Computed values

| formula | symmetry | system | functional | remark | result |
|---|---|---|---|---|---|
| amorphous SiO2 with 4.1 F per nm² | - | C atom (in CH3AlCl; bonded to 3 H and Al) of reacted AlMe2Cl (split into CH3AlCl (on O) and CH3 (on Si)), coverage 0.69 per nm² | r²SCAN ΔSCF on r²SCAN+rVV10 geometries | not checked against measurements; one small patch, and a learned potential made the glass; the surface is metastable, as it has a lower form; other products may be lower | C 1s binding energy shift relative to C bonded to 3 H and Al in gas-phase AlMe2Cl -0.54 eV; initial-state part of the C 1s shift (relative to C bonded to 3 H and Al in gaseous AlMe2Cl) 0.11 eV; final-state (screening) part of the C 1s shift (relative to C bonded to 3 H and Al in gaseous AlMe2Cl) -0.65 eV |
| CH2CC on Ni-terminated δ-Ni2Si(100), indexed with b < a < c | - | - | RPBE//rev-vdW-DF2 | the same calculation in rev-vdW-DF2 missed its lab check | ΔE_form (ref. CH4(g) and H2(g)) 5.26 eV |
| B2 rhodium aluminide | Pm-3m, cubic | geometry optimized at the r²SCAN level | HSE06 + Boltzmann transport with a constant relaxation time | the same calculation in r2SCAN missed its lab check on Hall coefficients for a constant mean free path; the mean Hall coefficient's sign depends on the scattering that is assumed | ordinary Hall effect (OHE) coefficient at 295 K (weak field, negative for electrons) 0.923 ×10⁻¹⁰ m³/C |
| interstitial H in amorphous InGaZnO4 | - | - | HSE06 (relaxed in HSE06) | a learned potential made the glass; the activation energy is too high, to judge by measurements | standard deviation over samples of the long-range migration barrier from the deepest site, charge +1 0.16 eV |
| aqueous equilibrium [Si(C2H3O2)(OH)4]⁻ ⇌ [SiO2(C2H3O2)(OH)]²⁻ + H2O + H⁺ | - | ligand, in any protonation state: acetate | PBE0-D3(BJ)/SMD//B3LYP-D4 with no outer waters and a literature proton hydration energy | the same calculation in ωB97M-V/SMD missed its lab check; the method's mean absolute error on like measurements is 4.1 log units | acid dissociation exponent at 25 °C 25.8 |
| bare TiN(100) | - | ordered monolayer of the sulfonic acid C12H26O3S (R-SO3H → RSO3* + ½ H2, R = dodecyl) | rev-vdW-DF2 | not checked against measurements; a small difference, which magnifies errors | reaction energy ΔE_r per molecule inserted into the monolayer (from 3.20 to 3.74 molecules/nm², negative if downhill) -2.6 eV; reaction energy ΔE_r per molecule inserted into the monolayer (from 3.74 to 4.48 molecules/nm², negative if downhill) -4.0 eV |
| non-crystalline In–Ga–Zn oxide with [In]:[Ga]:[Zn] = 3:1:1 | - | O atom (bonded to 1 In, 1 Ga and 2 Zn; 3.08 Å from the defect) at interstitial H (charge -1; as a hydroxyl; nearest metals Zn at 2.3 Å, Zn at 2.5 Å, In at 2.5 Å, In at 2.8 Å and Ga at 3.0 Å) | LAK on r²SCAN geometries | such values missed their lab check; a learned potential made the glass; metals trap two of the electrons, and in HSE06 such forms are almost never as stable as charge +1; includes a lasting rearrangement of the glass | C_Q(¹⁷O) -1.58 MHz |
| gas-phase dissociative ionization e⁻ + Zn(nBu) → Zn⁺ + nBu + 2 e⁻ | - | - | r²SCAN-D4//ωB97X-D3(BJ) | not checked against measurements | 0 K thermochemical threshold energy 9.93 eV |
| oxygen vacancy in amorphous In–Zn–O (In:Zn = 2:1) | - | averaged over samples, E_F at the CBM, relative to ½O2 | HSE06 (relaxed in HSE06) | a learned potential made the glass; not checked against measurements | lowest defect formation energy over all sites, charge state +2 1.29 eV; lowest defect formation energy over all sites, charge state 0 2.30 eV |
| non-crystalline In–Ga–Zn oxide with [In]:[Ga]:[Zn] = 5:1:3 | - | Zn atom (bonded to 5 O; 3.97 Å from the defect) at interstitial H (charge -1; as a hydroxyl; nearest metals Zn at 2.4 Å, In at 2.6 Å, Zn at 2.6 Å, In at 2.7 Å and Zn at 2.9 Å) | LAK on r²SCAN geometries | such values missed their lab check; a learned potential made the glass; it may ionize in a larger cell; metals trap two of the electrons, and in HSE06 such forms are almost never as stable as charge +1; includes a lasting rearrangement of the glass | zinc-67 quadrupolar coupling C_Q -13.1 MHz |
| EtOH adsorbed on Si(111), with one CH3 on each top Si atom | - | undissociated, 0.87 molecules/nm² | r²SCAN+rVV10 | - | shortest adsorbate-surface O(ads)···H(surf) contact (non-bonded) 2.59 Å |
| AlN (wurtzite), Zr content 6.25% of cation sites, compensating cation vacancies 2.08% of cation sites | - | (0001) epitaxial film, 0% biaxial strain, alloy modeled by one Al44Zr3N48 SQS | LDA | not checked against measurements | stiffened longitudinal acoustic velocity along c 9.98 km/s |